When UNa4S5 [I4/m] is calculated with DFT (r2SCAN), the energy of formation is -1.4 eV/atom. When NpPb2Ag2O6 [C2/m] is calculated with hybrid DFT (HSE06), the calculated least direct gap is 3.16 eV. We ran DFT (r2SCAN) on cubic perovskite HgCsF3 and found that its nearest neighbours (Hg–F) is 2.29 Å and its nearest neighbours (Cs–F) is 3.24 Å. When Pd2AcF8 [Immm] is calculated with DFT (r2SCAN), the interband ε2 (0.5 eV) is 0.34, the interband ε2 (0.75 eV) is 0.97, the interband ε2 (1 eV) is 1.3, the interband ε2 (1.25 eV) is 2.2, the interband ε2 (1.5 eV) is 0.82 and the interband ε2 (2 eV) is 0.24. When TaV2Al [P4/mmm] is calculated with DFT (r2SCAN), the colour CIELAB (L*) is 78, the colour CIELAB (a*) is -2, the colour CIELAB (b*) is 4 and the colour CIELAB (C*) is 5. We ran DFT (r2SCAN) on La2NiPN [P21/m] and found that its colour CIELAB (L*) is 68, its colour CIELAB (a*) is -1, its colour CIELAB (b*) is 3 and its colour CIELAB (C*) is 3. We ran r²SCAN+rVV10 on Rb3KAg2Sb2 [Pm] and found that its electron density of states mass is 0.51 m_e, its effective density of conduction states at 300 K is 9e+18 per cm³, its distance to the next conduction band is 0.24 eV, its hole mass is 3.1 m_e, its hole density of states mass is 4.9 m_e and its effective density of valence states at 300 K is 2.7e+20 per cm³. We ran r²SCAN+rVV10 on Au2BaGeSe4 [I222] and found that its distance to the next valence band is 1.16 eV. We ran r²SCAN+rVV10 on Cs5I4Cl [Immm] and found that its energy above hull is 53 meV/atom, its cohesive energy is 2.96 eV/atom, its density is 3.76 g/cm³ and its formation energy with spin-orbit coupling is -1.847 eV/atom. When NaCuS2O8 [C2/m] is calculated with DFT (r2SCAN), the quadrupole coupling size (Cu) is 6.76 MHz, the highest NQR line (Cu) is 3.44 MHz, the field gradient Vzz (S) is -2.50 ×10²¹ V/m², the field gradient's asymmetry (S) is 0.07, the quadrupole coupling size (S) is 4.20 MHz and the highest NQR line (S) is 2.10 MHz. We ran DFT (r2SCAN) on Ni4Ba3Ge4 [Immm] and found that its mean Bader charge (Ba) is 1.20 e, its mean Bader charge (Ni) is -0.34 e and its mean Bader charge (Ge) is -0.56 e. We ran r²SCAN+rVV10 on Pb2K2SeS2 [C2/m] and found that its volume is 32 Å³/atom.